Br1 Li1 O3 (space group P63, hexagonal) was studied in r²SCAN, where its net moment equals 0.00 μB/atom.